Simulation summary

Within r2SCAN, Ta(Pb) (site 1 of 2) in orthorhombic Pb3O4 (Pbam) (1 of 12 replaced) (remark: doubtful) is found to have a cell spin magnetic moment of 0.333 μB and a maximum local spin moment of 0.062 μB.